Simulation summary

At the RPBE ΔSCF on r2SCAN+rVV10 geometries level, a surface Ni atom (bonded to 4 Si, and to Cl of the adsorbate; 0.2 Å above the adsorbate-free surface's top heavy atom) beside intact adsorbed SiMe2Cl2 on clean (010)-oriented NiSi surface (Pnma convention, b shorter than a and c) (at a coverage of 0.89/nm²) (remark: its lab check passed, but had no case like this; the thin slab distorts; the surface is metastable, as it has a lower form; at best metastable, as a reacted form is lower) shows a Ni 2p3/2 binding energy shift relative to the substrate peak of -0.85 eV.